| Crystal | Case | Functional | Remark | ¹⁷O isotropic hfcc [MHz] | Smallest-magnitude ¹⁷O A-tensor principal component [MHz] | Intermediate-magnitude principal value of the ¹⁷O hyperfine tensor [MHz] | Largest-magnitude ¹⁷O A-tensor principal component [MHz] |
|---|---|---|---|---|---|---|---|
| a-InGaZnO4 (low density, 5.53 g/cc) | O atom (neighbours Ga at 1.91 Å (which has 4 O), Zn at 1.91 Å (4 O), In at 2.05 Å (3 O); 2.42 Å from the defect) at an O vacancy holding one H (charge 0; as H on metal; the missing O was bonded to 3 In and 1 Ga; nearest metals Ga at 1.9 Å, In at 2.3 Å, In at 2.5 Å, In at 2.8 Å and In at 2.9 Å) | DFT-r2SCAN | not checked against measurements; a learned potential made the glass; this form is never the stable one in HSE06 | -30.4 | -16.3 | -16.8 | -58.1 |
| amorphous Ga2O3 | O atom (neighbours Ga at 1.85 Å (which has 4 O), Ga at 1.89 Å (4 O), Ga at 1.96 Å (5 O); 3.46 Å from the defect) at an O vacancy holding one H (charge 0; as H on metal; the missing O was bonded to 3 Ga; nearest metals Ga at 1.6 Å, Ga at 2.0 Å, Ga at 2.1 Å, Ga at 3.3 Å and Ga at 3.4 Å) | HSE06 on r2SCAN geometries | not checked against measurements; a learned potential made the glass; this form is never the stable one in HSE06 | -57.8 | -50.2 | -50.4 | -72.8 |